gas-phase ligand exchange Cu(acac)2 + Al(CH3)3 → Cu(acac)(CH3) + Al(acac)(CH3)2, acac: acetylacetonate / ωB97X-D3(BJ) / ΔS‡ (298 K, 1 bar, doublet path, vs. separated reactants): -204.8 J/(mol K) / zero-point energy correction to the activation enthalpy from separated reactants (doublet pathway): 7.9 kJ/mol